DFT results

Compound	System	Method	Remark	Result
N-decorated O vacancy near the interface of amorphous Al2O3 on amorphous In3GaZn2O8	6.7 Å into the amorphous In3GaZn2O8 from interface 2	TASK	one site in one model; one charge is only metastable; the glass itself may hold the carrier; includes a wider rearrangement of the stack; an unsure charge correction; its depth differs with its charge; the same calculation in HSE06 missed its lab check	Fermi level above the amorphous In3GaZn2O8 VBM at which charge states +5 and +4 have equal formation energy -0.06 eV
N on O's site with added H near the interface of amorphous HfO2 on amorphous In3GaZn2O8	6.4 Å into the amorphous In3GaZn2O8 from interface 1	HISS	one site in one model; the passivant doesn't stay bonded at the defect; includes a wider rearrangement of the stack; its depth differs with its charge; the same calculation in HSE06 missed its lab check	Fermi level above the amorphous In3GaZn2O8 VBM at which charge states +6 and +4 have equal formation energy 1.06 eV